First-principles data

- m-HfO₂, point defect Na(Hf), M_tot = 1 μ_B at q = -2, M_tot = 0 μ_B at q = -3: HSE06 (remark: one charge is never the lowest (negative U); the host also self-traps holes; such energies were too low in their lab check) vertical photoionization energy (hole release from charge -2) 3.06 eV